Compound  Space group  Functional  Result
Y$_{2}$Te  Pnma  r2SCAN+rVV10  first-neighbor distance r(Y–Te) 3.03 Å
Mg30ZnNiO32  P4/mmm  r2SCAN+U  first-neighbor distance r(Mg–O) 2.08 Å; first-neighbor distance r(Ni–O) 2.09 Å; first-neighbor distance r(Zn–O) 2.12 Å
Co$_{3}$Ir  Pmm2  DFT-r2SCAN  Co–Co nearest-neighbor distance 2.48 Å; first-neighbor distance r(Co–Ir) 2.54 Å
Ba2InSi  Amm2  DFT-r2SCAN  Si–Si nearest-neighbor distance 2.48 Å; first-neighbor distance r(In–Si) 2.79 Å; first-neighbor distance r(Ba–Si) 3.44 Å; first-neighbor distance r(Ba–In) 3.53 Å
Li2CeSe3  C2/m, No. 12  DFT-r2SCAN  first-neighbor distance r(Li–Se) 2.80 Å; first-neighbor distance r(Ce–Se) 2.84 Å
Ti4CrSb2  I4/mcm  DFT-r2SCAN  Cr–Cr nearest-neighbor distance 2.51 Å; first-neighbor distance r(Ti–Cr) 2.54 Å; first-neighbor distance r(Ti–Sb) 2.83 Å
CsY(SO$_{4}$)$_{2}$  P-3  DFT-r2SCAN  first-neighbor distance r(S–O) 1.45 Å; first-neighbor distance r(Y–O) 2.24 Å; first-neighbor distance r(Cs–O) 3.24 Å
Tl$_{2}$CeMgSe$_{4}$  P2/m  r2SCAN+rVV10  first-neighbor distance r(Mg–Se) 2.80 Å; first-neighbor distance r(Ce–Se) 2.81 Å; first-neighbor distance r(Tl–Se) 3.24 Å